Calculated properties

Calculations on Cu₂AlFeS₄ [I4̄, tetragonal] with r2SCAN yield a ρ of 3.820 g/cm3, an average nearest-neighbor distance of 2.273 Å, an a of 5.284 Å, a unit cell dimension c of 10.53 Å, a mean interatomic distance between aluminum and its 4 nearest neighbouring atoms of 2.260 Å and a mean interatomic distance between iron and its 4 nearest neighbouring atoms of 2.289 Å.
Calculations on U₂Ir₂Sn(100) [P4/mbm, tetragonal] (11.4 Å film) with rVV10 yield a γ_surf of 1.82 J/m^2.
With r2SCAN, we obtain for the (11-20) surface of MgY2CoO6 [R-3] (8.1 Å film) an electron affinity χ of 5.43 eV.
With r2SCAN, we obtain for TaTi₃P₄ [C2, monoclinic] a ρ of 5.968 g/cm3, an average nearest-neighbor distance of 2.496 Å, an a of 4.677 Å, a unit-cell parameter b of 11.41 Å, a unit cell dimension c of 4.676 Å and a β (conventional cell) of 90.29 degrees.
Calculations on Mg₂HgS₃(010) [Fdd2, orthorhombic] (18.2 Å film) with HSE06 yield a calculated band-gap energy of 2.95 eV.
With BLYP, we obtain for Ga₂Al₄N₅P [P3m1, trigonal] a DOS near E_F (about ±0.4 eV) of 0.047 states/eV per atom.
With PBEsol, we obtain for Ca₂Ru₂O₇ [I4₁/amd, tetragonal] a DOS near E_F (about ±0.4 eV) of 0.654 states/eV per atom.
With HSE06+D3, we obtain for a two-dimensional crystal of ruthenium diselenide [C2/m, monoclinic] (3 layers) an electron affinity χ of 4.27 eV.
With r2SCAN+rVV10, we obtain for Y₃NiAl₃Ge₂(101̄0) [P6̄2m, hexagonal] (11.9 Å film) a DOS near E_F (about ±0.2 eV) of 0.291 states/eV per atom.
With r2SCAN, we obtain for a neutral Al antisite on the Hf site in HfAlC₂ [P4/mmm, tetragonal] (32-atom cell) a DOS near E_F (about ±0.4 eV) of 0.497 states/eV per atom.
With PET-OMAD-S (machine-learned potential), we obtain for ordered Mg₀.₄Cd₀.₆S₀.₂Te₀.₈(010) [Cm, monoclinic] (9.0 Å film) a γ_surf of 0.30 J/m^2.
With LDA, we obtain for HfZr15S8 [P3m1] a DOS near E_F (about ±0.4 eV) of 0.599 states/eV per atom.
Calculations on a neutral Sc antisite on the Al site in YSc₂Al [P4/mmm, tetragonal] (32-atom cell) with SCAN+rVV10 yield a DOS near E_F (about ±0.4 eV) of 1.218 states/eV per atom.
With PET-OMat-S (machine-learned potential), we obtain for Ga2Al2PSb3 [Pmm2] a bulk modulus B_0 of 52 GPa.
Calculations on La₃Co₂Ge₄(010) [C2/m, monoclinic] (8.3 Å film) with HSE06 yield a DOS near E_F (about ±0.2 eV) of 0.456 states/eV per atom.
Calculations on ZrCoGa₂(010) [Cmcm, orthorhombic] (9.4 Å film) with LDA (remark: doubtful: it includes the strain energy of another functional's geometry) yield a γ_surf of 1.88 J/m^2.
Calculations on a N dopant on an O site (site 4 of 4) in NaFeSO₄F [P1̄, triclinic] (1 in 16) with HISS (remark: doubtful: the result may owe much to the strain of another method's geometry) yield a calculated largest spacing between adjacent energy levels near the Fermi level of 2.229 eV and a calculated E_LUMO − E_HOMO of 2.229 eV.
With HSE06, we obtain for a neutral As vacancy (8-fold site) in RbBe4As3 [P4/mmm] (64-atom cell, from the pure elements) (remark: doubtful: it includes the strain energy of another functional's geometry) an E_form of 3.34 eV.
Calculations on Ga substituting for B in CrB-type NbB [Cmcm] (1 in 14) with HSE06 yield a substitution energy E_sub of 2.62 eV.
With LDA, we obtain for an Al dopant on a Sn site (site 1 of 3) in ordered Sn₀.₃Ge₀.₆Si₀.₁ [Cm, monoclinic] (1 in 9) a DOS near E_F (about ±0.4 eV) of 0.158 states/eV per atom.
Calculations on a two-dimensional crystal of NbTe₅ [Cmcm, orthorhombic] (1 layer) with r2SCAN+SOC yield a calculated band-gap energy of 0.00 eV.
Calculations on NaLi₂CrO₄(100) [I4̄2m, tetragonal] (7.5 Å film) with PET-OMat-S (machine-learned potential) yield a γ_surf of 0.70 J/m^2.
With HSE06, we obtain for a neutral Pt antisite on the Ni site in Zr₂PtNiGe₄ [Pm, monoclinic] (32-atom cell, from the pure elements) (remark: doubtful: it includes the strain energy of another functional's geometry) an E_form of -0.67 eV.
With r2SCAN, we obtain for a Sb dopant on a Mg site (11-fold site) in β′-Mg₉Si₅ (1 in 18) an a of 7.186 Å, a unit cell dimension c of 12.33 Å, an average distance from the impurity site to the 11 nearest atoms of 3.164 Å and a relative change in volume per atom of 1.593 %.
With r2SCAN+rVV10, we obtain for a Ca dopant on an In site in delafossite copper indium oxide (1 in 7) a substitution energy E_sub of -2.43 eV.
With PBEsol, we obtain for an Ir dopant on a Sn site in strontium stannate [Imma, orthorhombic] (1 in 6) a total magnetization of the cell of 1 μB and a largest atomic spin magnetic moment of 0.503 μB.
With WC, we obtain for BaGa₂Ge₂(100) [I4/mmm, tetragonal] (13.4 Å film) an E_vac − E_F of 3.77 eV.
With r2SCAN+D3(BJ), we obtain for a two-dimensional crystal of TaSn₂S₂Se₄ [C2/m, monoclinic] (2 layers) an E_vac − E_F of 5.42 eV.
With r2SCAN, we obtain for a film, in (110) orientation, of Ti₃Sn (about 10 Å thick, with Si for the outermost Sn) a DOS near E_F (about ±0.2 eV) of 0.766 states/eV per atom, a spin polarization near the Fermi level of 13.74 % and a largest atomic spin magnetic moment of 1.152 μB.
Calculations on a Li dopant on an Ag site in AgCd [Pm3̄m, cubic] (25% Li) with r2SCAN yield a DOS near E_F (about ±0.4 eV) of 0.249 states/eV per atom.
Calculations on a neutral missing Au atom in Nb₆RhAu [Pm3̄, cubic] (32-atom cell) with r2SCAN+D3(BJ) yield a DOS near E_F (about ±0.4 eV) of 0.949 states/eV per atom.
Calculations on the (001) face of YLF (YLF) (13.3 Å film) with HISS yield a calculated band-gap energy of 10.06 eV. Measurements on bulk LiYF4 (scheelite, I41/a) find a band gap of 10.3 eV (single crystal).